Simulation summary

r2SCAN+rVV10 gives K3TaO4 (P2/c) an incompressibility of 63 GPa.
DFT-r2SCAN predicts that TaSn<sub>3</sub>O<sub>8</sub> (Immm, No. 71) has an incompressibility of 183 GPa.
r2SCAN+rVV10 predicts that LuCuZnTe3 (R3m) has an incompressibility of 56 GPa.
r2SCAN+rVV10 predicts that TiOS (I4/m, No. 87) has an incompressibility of 96 GPa.
r2SCAN+U predicts that Pt<sub>2</sub>NiZnO<sub>6</sub> (Cmmm, No. 65) has an incompressibility of 228 GPa.
DFT-r2SCAN predicts that norbergite-type Al<sub>3</sub>BO<sub>6</sub> has an incompressibility of 230 GPa.
r2SCAN+U gives V<sub>2</sub>Li<sub>7</sub>O<sub>6</sub>F<sub>3</sub> (Cmcm, No. 63) an incompressibility of 83 GPa.
DFT-r2SCAN gives ordered Hf<sub>0.4</sub>Zr<sub>0.6</sub>B<sub>2</sub> (P6/mmm, No. 191) an incompressibility of 249 GPa.
DFT-r2SCAN gives GaY<sub>2</sub>SbO<sub>7</sub> (Imma, No. 74) an incompressibility of 192 GPa.
DFT-r2SCAN predicts that Nb3Au (Pm-3n) has an incompressibility of 192 GPa.
DFT-PBEsol gives Au<sub>5</sub>WTa<sub>2</sub>Mg<sub>4</sub> (P4/mmm, No. 123) an incompressibility of 122 GPa.
DFT-PBEsol gives Nb<sub>4</sub>Sr<sub>2</sub>BaO<sub>8</sub>Te (P2<sub>1</sub>/m, No. 11) an incompressibility of 116 GPa.
r2SCAN+rVV10 predicts that Ir<sub>4</sub>Os<sub>2</sub>Mo<sub>2</sub>TaLi<sub>3</sub> (Immm, No. 71) has an incompressibility of 258 GPa.
DFT-r2SCAN predicts that Ti2TaWC4 (R-3m) has an incompressibility of 310 GPa.
r2SCAN+rVV10 predicts that Bi<sub>9</sub>InSb<sub>2</sub> (P-3m1, No. 164) has an incompressibility of 52 GPa.
DFT-PBEsol gives Mn<sub>2</sub>MgLiGeAs (P4mm, No. 99) an incompressibility of 85 GPa.
DFT-r2SCAN predicts that ZnCu<sub>2</sub>GeTe<sub>4</sub> (I-4, No. 82) has an incompressibility of 54 GPa.
DFT-r2SCAN predicts that Sn<sub>6</sub>NaAs<sub>7</sub> (R-3, No. 148) has an incompressibility of 63 GPa.
DFT-r2SCAN predicts that Ti<sub>2</sub>Sc (P6/mmm, No. 191) has an incompressibility of 79 GPa.
DFT-r2SCAN gives TaZrB<sub>4</sub> (P6/mmm, No. 191) an incompressibility of 278 GPa.
r2SCAN+D4 gives Pt<sub>4</sub>AsTe<sub>2</sub> (R3m, No. 160) an incompressibility of 64 GPa.
DFT-r2SCAN gives RuO<sub>2</sub>H (Pmn2<sub>1</sub>, No. 31) an incompressibility of 193 GPa.
DFT-r2SCAN predicts that BeZrSi (P6<sub>3</sub>/mmc, No. 194) has an incompressibility of 145 GPa.
DFT-r2SCAN predicts that Au<sub>3</sub>WTa<sub>2</sub> (P4/mmm, No. 123) has an incompressibility of 207 GPa.